compound & system & method & remark & distance from O to its nearest bonded La neighbour [Å] & longest O–La bond length [Å] & O–Hf bond length to the adsorbate [Å] \\
\hline
hydroxylated hexagonal La2O3(0001), with 10.0 OH per nm² & surface O atom (bonded to 2 La, and to Hf of the adsorbate; 0.2 Å below the adsorbate-free surface's top heavy atom) beside the adsorbed product of the step O-Hf(NMe2)3* + H2O → O-Hf(NMe2)2(OH)* + HNMe2 (earlier: Hf(NMe2)4 binds at O-H and loses NMe2 as HNMe2), coverage 0.83 per nm² & r²SCAN+rVV10 & one of several forms of this termination; the surface is metastable, as it has a lower form; the product may have lower forms & 2.39 & 2.41 & 1.99 \\